Simulation summary

Formula & System & Theory & Remark & Result \\
\hline
CH3CC* → CH3C* + C* on Ru(10-11) & - & optB88-vdW//rev-vdW-DF2 & not checked against measurements & ΔE_rxn (species adsorbed separately) -0.75 eV \\
reaction Mo(CH2CCH2)Cp(CO)2* → MoCp(CO)2* + CH2CCH2* on Mo(111) & - & RPBE//rev-vdW-DF2 & this method puts whole depositions too far uphill & ΔE_rxn (species adsorbed separately) -0.02 eV \\
amorphous phase of SiO2 & reaction Si-O + CH3OH → Si-OCH3 + H-O of one molecule with one Si-O bond, one bond selected for low E_TS, r = 1.63 Å, CN(attacked Si) = 4 O, CN(leaving O) = 2 Si, θ(Si–O–Si) = 125° & rev-vdW-DF2 on r2SCAN+rVV10 geometries & the same calculation in r2SCAN+rVV10 missed its lab check on reaction energies; a learned potential made the glass & net reaction energy E_rxn (reference: molecule in vacuum and empty glass matrix, negative values favorable) -0.58 eV \\